Fe3Pd4 (I4/mmm) was studied in DFT-r2SCAN, where its shear modulus of elasticity equals 67 GPa and its Young's modulus of elasticity equals 179 GPa. Gd5Pb3 (P6_3/mcm) was studied in DFT-r2SCAN, where its shear modulus of elasticity equals 34 GPa and its Young's modulus of elasticity equals 85 GPa. LaPt2Si (Cmcm) was studied in DFT-r2SCAN, where its shear modulus of elasticity equals 30 GPa and its Young's modulus of elasticity equals 84 GPa. Within DFT-r2SCAN, Co3Ru (P-6m2) is found to have a shear modulus of elasticity of 112 GPa and a Young's modulus of elasticity of 292 GPa. Fe2TiO4 (C2/c) was studied in r2SCAN+U, where its shear modulus of elasticity equals 49 GPa and its Young's modulus of elasticity equals 134 GPa. Fe2BeSi (I4/mmm) was studied in DFT-r2SCAN, where its shear modulus of elasticity equals 112 GPa and its Young's modulus of elasticity equals 267 GPa. LuCoAl (Amm2) was studied in DFT-r2SCAN, where its shear modulus of elasticity equals 55 GPa and its Young's modulus of elasticity equals 138 GPa. Within DFT-r2SCAN, Fe5Ir3 (Cmmm) is found to have a shear modulus of elasticity of 115 GPa and a Young's modulus of elasticity of 296 GPa. Mn2Pd5Sn (Pbam) was studied in DFT-r2SCAN, where its shear modulus of elasticity equals 57 GPa and its Young's modulus of elasticity equals 152 GPa. Within r2SCAN+rVV10, K7O2Cl3 (I4/mmm) is found to have a shear modulus of elasticity of 12 GPa and a Young's modulus of elasticity of 29 GPa. C15 HfNi2 (Fd-3m) was studied in DFT-PBEsol, where its shear modulus of elasticity equals 94 GPa and its Young's modulus of elasticity equals 243 GPa. Within DFT-r2SCAN, LiPtZn3 (P213) is found to have a shear modulus of elasticity of 31 GPa and a Young's modulus of elasticity of 84 GPa. Pr4CoSn8 (Pmm2) was studied in DFT-r2SCAN, where its shear modulus of elasticity equals 37 GPa and its Young's modulus of elasticity equals 92 GPa. Within DFT-r2SCAN, ThTi2O6 (P-31m) is found to have a shear modulus of elasticity of 70 GPa and a Young's modulus of elasticity of 188 GPa. Within DFT (LDA), TiS (P6_3/mmc) is found to have a shear modulus of elasticity of 106 GPa and a Young's modulus of elasticity of 262 GPa. Within DFT-r2SCAN, RbMo3Se3 (P63/m) is found to have a shear modulus of elasticity of 19 GPa and a Young's modulus of elasticity of 48 GPa.